First-principles data

At the PBEsol, at 300 K with vibrations level, orthorhombic LiNi$_2$Ga$_3$ (Immm) shows a volume at 300 K with vibrations by PBEsol of 12.43 Å³ per atom.

At the PBEsol, at 300 K with vibrations level, RuRh3As12 (R-3) shows a volume at 300 K with vibrations by PBEsol of 19.02 Å³ per atom.